formula	case	functional	remark	result
As diffusion along the Σ11 (113)[1-10] symmetric tilt grain boundary in fcc Ir	-	r2SCAN meta-GGA	this method missed its lab check	migration barrier of the pair of substitutional As and a vacancy on Ir sites (along [1-10]) 1.90 eV
TiO2(101) (anatase, clean surface)	Cl atom (bonded to Ta; 2.4 Å above the adsorbate-free surface's top heavy atom; one of 2 alike) of intact adsorbed TaCl5, coverage 0.86 per nm²	r2SCAN ΔSCF on r2SCAN+rVV10 geometries	not checked against measurements	core-level Cl 2p3/2 binding-energy shift (relative to Cl bonded to Ta in gaseous TaCl5, a mean over 5 such atoms) -1.76 eV; initial-state part of the Cl 2p3/2 shift (relative to Cl bonded to Ta in gaseous TaCl5, a mean over 5 such atoms) -0.56 eV; final-state (screening) part of the Cl 2p3/2 shift (relative to Cl bonded to Ta in gaseous TaCl5, a mean over 5 such atoms) -1.20 eV
hydroxylated (1-102)-oriented α-Al2O3 slab with 4.1 singly coordinated and 4.1 bridging OH groups per nm²	C atom (bonded to 3 H and C) of intact adsorbed EtSH, coverage 0.82 per nm²	PBEsol ΔSCF on r2SCAN+rVV10 geometries	not checked against measurements; at best metastable, as a reacted form is lower	core-level C 1s binding-energy shift (relative to C bonded to 3 H and C in gaseous EtSH) -0.82 eV
CO adsorbed on hydroxyl-terminated MgO(111) with 13.1 bridging OH groups per nm²	coverage 1.09 per nm², intact	r2SCAN+rVV10	not checked against measurements	adsorption energy (negative if bound) -0.13 eV